GGA-PBEsol run on AgCoCu (space group Imm2, no. 44) (remark: doubtful: the average over energy may be far from the value at the Fermi level itself, and can even change the other way) finished: density of states within about 0.2 eV of the Fermi level = 1.379 states/eV per atom
TPSS run on Br₂N₂NbY, two-dimensional structure (remark: doubtful) finished: electron affinity = 5.82 eV